Computed values

Within r2SCAN ΔSCF, the niobium-indium pair (NbSn–InSn) in rutile tin(IV) oxide (P42/mnm, No. 136) (charge 0, atom: Nb with 6 O at 1.91 to 2.05 Å, part of the defect) (remark: such values missed their lab check, which had only other elements) is found to have a core-level Nb 3d binding-energy shift (relative to Nb on Sn's site at charge +1) of -0.59 eV, an initial-state part of the Nb 3d shift (relative to Nb on Sn's site at charge +1) of -0.65 eV and a final-state (screening) part of the Nb 3d shift (relative to Nb on Sn's site at charge +1) of 0.06 eV. An In atom (bonded to 4 O at 2.06 to 2.13 Å) in amorphous InGaZnO4 cooled from the melt at 3 K/ps (defect-free, quenched sample 1) was studied in r²SCAN (remark: such values missed their lab check, which had only other elements; a learned potential made the glass; the sign means little, as η is near 1), where its quadrupole coupling C_Q of ¹¹⁵In equals -191 MHz and its field-gradient asymmetry η equals 0.97. The vacancy-fluorine pair (VAl–FO) in α-aluminium oxide (R-3c, No. 167) (charge 0, spin 1, about C1 symmetry, nucleus: Al with 6 O at 1.82 to 1.98 Å, 1.93 Å from the atom with the most spin) was studied in DD-PBE0 on HSE06 geometries, where its quadrupole coupling eQVzz/h of ²⁷Al equals 3.20 MHz and its net spin on the atom (in its Voronoi cell) equals -0.007 electrons. Within r²SCAN, GaAs (F-43m) (in tension along [110], other stresses relaxed) is found to have a true tensile stress (at 1% tensile strain) of 1.17 GPa, a true tensile stress (at 2.5% tensile strain) of 2.84 GPa, a true tensile stress (at 5% tensile strain) of 5.34 GPa, a true tensile stress (at 7.5% tensile strain) of 7.41 GPa, a true tensile stress (at 10% tensile strain) of 9.15 GPa and a true tensile stress (at 12.5% tensile strain) of 10.6 GPa. The etch step *Zr + *OH + HF(g) → *Zr-F + H2O(g) (HF turning OH into H2O) on hydroxylated monoclinic ZrO2(-111), with 2.3 terminal OH, 2.3 bridging OH and 2.3 H2O per nm² (1.33 nm² cell) was studied in r2SCAN+rVV10 (remark: not checked against measurements; no saddle was found; the barrier from the intact adsorbed state is unknown), where its activation barrier (from the start of the path) equals 0.00 eV. Within HSE06 on r2SCAN geometries, an O atom (neighbours Ga at 1.90 Å (which has 3 O), Ga at 1.91 Å (5 O), Ga at 1.97 Å (5 O); 3.41 Å from the defect) at an O vacancy (charge +1; the missing O was bonded to 3 Ga; nearest metals Ga at 1.9 Å, Ga at 2.1 Å, Ga at 2.4 Å, Ga at 2.4 Å and Ga at 3.2 Å) in amorphous Ga-Zn oxide (Ga:Zn = 5:1) (remark: not checked against measurements; a learned potential made the glass; this form is never the stable one in HSE06) is found to have an isotropic ¹⁷O hyperfine coupling of -63.1 MHz, a principal ¹⁷O hyperfine value (smallest in size) of -50.6 MHz, a principal ¹⁷O hyperfine value (middle in size) of -50.8 MHz and a principal ¹⁷O hyperfine value (largest in size) of -87.9 MHz. intermetallic Cs5Cd2Tl11 (Amm2, No. 38) (r2SCAN structure, axes a < c < b) was studied in HSE06 + Boltzmann transport with a constant mean free path (remark: not checked against measurements), where its transverse orbital magnetoresistance Δρ/ρ (averaged over three axes, with field times mean free path at 100 T nm) equals 4.9 %, its transverse orbital magnetoresistance Δρ/ρ (averaged over three axes, with field times mean free path at 1000 T nm) equals 97 %, its longitudinal orbital magnetoresistance Δρ/ρ (averaged over three axes, with field times mean free path at 100 T nm) equals 2.9 % and its longitudinal orbital magnetoresistance Δρ/ρ (averaged over three axes, with field times mean free path at 1000 T nm) equals 30 %. 3-hexyne adsorbed on methylated amorphous SiO2 as a model for SiOCH, with 2.8 Si–CH3 nm⁻² and 1.4 OH nm⁻² (1.45 nm² cell, gas at 10 Pa) was studied in transition-state theory on ωB97M-V//r2SCAN+rVV10 (remark: not checked against measurements; one patch of a glass that a learned potential made; the slab may have a lower form), where its log10 of the equilibrium fractional coverage by the intact molecule, ignoring reactions (250 °C) equals -5.6. Nitrogen in an interstitial position (N_i) in monoclinic hafnium dioxide (P21/c, No. 14) (net spin 0 μB at charge +3 and 1 μB at charge +2) was studied in DD-r2SCAN + one-dimensional multiphonon theory with HSE06 coupling (remark: the host also self-traps holes; the repulsion is overstated; such values missed their lab check badly, and real capture can be far faster), where its direct multiphonon capture cross-section at 300 K (hole capture at charge +2) equals 1.5e-20 cm². A silicon dopant on an aluminum site (SiAl) in copper dialuminide (I4/mcm, No. 140) was studied in RPBE + defect scattering theory (remark: not checked against measurements), where its residual resistivity in the dilute limit (averaged over directions) equals 1.50 μΩ cm per at.%. atomic H adsorbed on bare RuO2(110) (coverage 0.85 per nm²) was studied in r2SCAN+rVV10 (remark: the slab's magnetism is unchecked; the slab's magnetism is probably much exaggerated), where its shortest bond from adsorbate H to surface O equals 0.96 Å. Within PBEsol on r2SCAN+rVV10 geometries, the 180° domain boundary on (21-30) in wurtzite Ga0.500Sc0.500N (an IDB* with a kink every 2½ cells, whose step moves those kinks, one random arrangement of 216 sites) (remark: not checked against measurements) is found to have a wall energy of 177 mJ/m².